{"formula": "V₂Ru₃", "sg": "I4/mmm", "case": "neutral vacant ruthenium site (4-fold site), 25-atom host supercell", "xc": "HSEsol", "density of electronic states g(E) within roughly 0.4 eV on either side of the Fermi level [states/eV per atom]": 0.516}
{"formula": "TiTaAl₄(010) slab", "sg": "Cmcm", "case": "6.1 Å slab", "xc": "r2SCAN+SOC", "density of electronic states g(E) within roughly 0.2 eV on either side of the Fermi level [states/eV per atom]": 0.467}
{"formula": "HfZr₄C₄N(001) slab", "sg": "I4/mmm", "case": "11.6 Å slab", "xc": "HSE", "remark": "doubtful: it includes the strain energy of another functional's geometry", "specific surface energy [J/m2]": 1.86}
{"formula": "Lu2Au2In", "sg": "P4/mbm", "case": "Cd substituting for Au, 1 in 12", "xc": "GGA-PBEsol", "energy of substitution [eV]": 1.23}